* Cu1 Hf1 (Cmcm, orthorhombic): DFT-r2SCAN calculated Eg 0.00 eV
* C15 N1 Si16 (Cm, monoclinic): HSEsol calculated Eg 1.48 eV